Calculated properties

At the DFT-r2SCAN level, Bi₂P₄O₁₃ (space group C2/c) shows a root-mean-square displacement of Bi along one axis at 298 K of 0.086 Å, a root-mean-square displacement of P along one axis at 298 K of 0.081 Å and a root-mean-square displacement of O along one axis at 298 K of 0.112 Å. At the DFT-r2SCAN level, MgBeO₂ (space group Pna2₁) shows a root-mean-square displacement of Mg along one axis at 298 K of 0.075 Å, a root-mean-square displacement of Be along one axis at 298 K of 0.072 Å and a root-mean-square displacement of O along one axis at 298 K of 0.070 Å.